{"formula": "amorphous InGaZnO4 of low density (5.24 g/cm³)", "case": "Zn atom (bonded to 4 O; 3.96 Å from the defect) at an O vacancy holding one H (charge +1; as H on metal; the missing O was bonded to 2 Ga and 1 Zn; nearest metals Ga at 1.7 Å, Ga at 1.8 Å, Zn at 3.4 Å, Ga at 3.9 Å and In at 3.9 Å)", "xc": "LAK on r2SCAN geometries", "remark": "such values missed their lab check; a learned potential made the glass", "quadrupole coupling C_Q of ⁶⁷Zn [MHz]": 27.9}